| Crystal | Symmetry | Theory | Result |
|---|---|---|---|
| BaCuSn$_2$ | Cmmm | r2SCAN meta-GGA | closest Cu–Sn contact distance 2.63 angstrom; closest Ba–Sn contact distance 3.59 angstrom |
| K$_4$MnNp$_3$Te$_8$ | R$\bar{3}$m | r²SCAN+rVV10 | neptunium 5f band centre (filled states only, Fermi level at zero) -0.88 eV; Te 5s PDOS per atom integrated over occupied states 1.7; tellurium 5s band centre (filled states only, Fermi level at zero) -10.48 eV; Te 5p PDOS per atom integrated over occupied states 4.7; tellurium 5p band centre (filled states only, Fermi level at zero) -2.08 eV |
| Hf$_2$TiZn$_5$ | I4/mmm | r2SCAN meta-GGA | DOS(E$_F$) (with SOC) 0.36 per eV per atom; cohesive energy including spin-orbit coupling 3.20 eV atom⁻¹ |
| LaSc2Zn6 | P6/mmm | r2SCAN meta-GGA | La local moment 0.06 μ_B; Sc local moment 0.17 μ_B |
| HfNi$_3$Ga$_2$ | P6$_3$/mmc | r2SCAN meta-GGA | CIE 1976 lightness 75; a* value 0.00; b* 4; colour coordinate C* (CIELAB) 4 |
| SrPdSn | P2$_1$/c | r2SCAN meta-GGA | DOS(E$_F$) (with SOC) 0.26 per eV per atom |
| Mg$_3$IrZn$_2$ | P2/m | r2SCAN meta-GGA | modulus of rigidity (G) 43.7 GPa; Young's modulus E 112 GPa; transverse contraction ratio 0.28; D$_{calc}$ 6.81 g cm⁻³; hydrostatic bulk modulus 82.4 GPa; universal anisotropic index 2.9 |
| La$_2$Pd$_3$CuSb$_4$ | P$\bar{4}$m2 | r2SCAN meta-GGA | reflectance (λ = 450 nm) 49 %; reflectance (λ = 550 nm) 49 %; reflectance (λ = 633 nm) 49 %; reflectance (λ = 650 nm) 49 % |
| CsC$_3$ON$_3$ | P2$_1$/c | r²SCAN shifted to the HSE06 gap | n(0) 1.71; electronic part of the relative permittivity (ε$_{el}$) 2.92; refractive index at 589 nm 1.75; double refraction at long wavelengths 0.389; optical birefringence at 589 nm 0.436; Abbe number 21 |
| LaAgZn | C2/m | r2SCAN meta-GGA | energy width ΔE of the hyperbolic window 0.00 eV; mean ε2 over 800–2500 nm (interband only, no Drude term) 47 |
| Rb7Fe2O8 | P21/c | r²SCAN+U | average QTAIM charge of Rb 0.84 e; average QTAIM charge of Fe 1.77 e; average QTAIM charge of O -1.18 e |
| Cs$_2$Mg$_2$BiSb | P4mm | r²SCAN+rVV10 | average QTAIM charge of Cs 0.68 e; average QTAIM charge of Mg 1.52 e; average QTAIM charge of Bi -2.16 e; average QTAIM charge of Sb -2.22 e |
| YNbPd$_2$Sn$_2$ | Pmn2$_1$ | r2SCAN meta-GGA | c-axis electron effective mass 0.52 m0; electron effective mass along a 0.78 m0; m$_e$*[010] 1.6 m0 |
| Pb$_2$InI$_5$ | I4/mcm | r²SCAN+rVV10 shifted to the HSE06 gap | theoretical onset energy in excess of the band gap E$_g$ 0.42 eV; direct absorption edge (α = 10 μm⁻¹) 3.09 eV; α at 589 nm (direct transitions only) 0.00 per μm; ideal solar cell efficiency for a 0.5 μm thick absorber with direct absorption only 5.8 % |
| LiBaMnO$_3$ | Cmcm | r²SCAN+U | spacing between the uppermost valence band and the next one of like spin 0.42 eV |
| La$_2$Co$_2$Zn$_{15}$ | R$\bar{3}$m | r2SCAN meta-GGA | La 5d PDOS per atom integrated over occupied states 3.3; lanthanum 5d band centre (filled states only, Fermi level at zero) -1.97 eV; La 4f PDOS per atom integrated over occupied states 0.2; lanthanum 4f band centre (filled states only, Fermi level at zero) -1.56 eV; Co 3d PDOS per atom integrated over occupied states 7.9; cobalt 3d band centre (filled states only, Fermi level at zero) -2.00 eV |
| LaNi$_3$Cu | Imma | r2SCAN meta-GGA | enthalpy of formation -0.17 eV atom⁻¹ |
| CdAl$_4$O$_7$ | C2/c | r2SCAN meta-GGA | hole effective mass along the c axis 0.74 m0 |
| PtCu$_5$ | C2/m | r2SCAN meta-GGA | intraband plasma frequency 6.54 eV; Fermi-surface rms average of v$_F$ 8.12 ×10⁵ m/s; ρλ 9.71 ×10⁻¹⁶ Ω m²; min. plasma freq. 6.11 eV; ω$_p$,max 7.14 eV; resistivity × MFP along the best axis 8.37 ×10⁻¹⁶ Ω m² |
| Sc$_2$Cu$_2$Sn | Cmmm | r2SCAN meta-GGA | Sc 3d partial density of states at the Fermi level per eV per Sc atom 1.35; Cu 3d partial density of states at the Fermi level per eV per Cu atom 0.099; Sn 5s partial density of states at the Fermi level per eV per Sn atom 0.031; Sn 5p partial density of states at the Fermi level per eV per Sn atom 0.32 |
| Y$_3$Pt$_4$Si$_4$ | Immm | r2SCAN meta-GGA | modulus of rigidity (G) 41.1 GPa; Young's modulus E 112 GPa; transverse contraction ratio 0.36; D$_{calc}$ 9.43 g cm⁻³; hydrostatic bulk modulus 126 GPa; universal anisotropic index 1.4 |
| K$_3$Y$_2$AcSe$_6$ | C2/m | r²SCAN+rVV10 | energy above the convex hull 15 meV/atom; atomisation energy per atom 4.68 eV atom⁻¹; D$_{calc}$ 4.54 g cm⁻³; formation energy with SOC -2.056 eV atom⁻¹ |
| La$_2$Ni$_4$GaAs$_3$ | P$\bar{4}$m2 | r2SCAN meta-GGA | Ga 4s PDOS per atom integrated over occupied states 1.3; gallium 4s band centre (filled states only, Fermi level at zero) -6.61 eV; Ga 4p PDOS per atom integrated over occupied states 2.2; As 4s PDOS per atom integrated over occupied states 1.5; arsenic 4s band centre (filled states only, Fermi level at zero) -11.74 eV; As 4p PDOS per atom integrated over occupied states 3.7 |
| ZrIrSn | P-62m | r2SCAN meta-GGA | reflectance (λ = 450 nm) 53 %; reflectance (λ = 550 nm) 50 %; reflectance (λ = 633 nm) 48 %; reflectance (λ = 650 nm) 47 % |